First-principles data

Crystal, Space group, System, Theory, Remark, ⁹¹Zr nuclear quadrupole coupling constant (NQCC) [MHz], Electric field gradient asymmetry parameter
monoclinic ZrO2, P21/c, "Mg on Zr's site next to Ta on Zr's site, charge -2, spin 1/2, about C1 symmetry, nucleus: Zr with 7 O at 2.07 to 2.26 Å, 3.47 Å from the atom with the most spin", DFT-HSE06, not checked against measurements, -20.4, 0.16